DFT results

compound; symmetry; functional; result
monoclinic CsRbRe2N4F4; No. 5; DFT (PBEsol); "mean distance from Cs to its 10 nearest neighbours 3.034 Å; mean distance from Rb to its 10 nearest neighbours 3.010 Å"
Cs2TeSe4; C2/m; DFT (PBEsol); mean distance from Cs to its 10 nearest neighbours 3.731 Å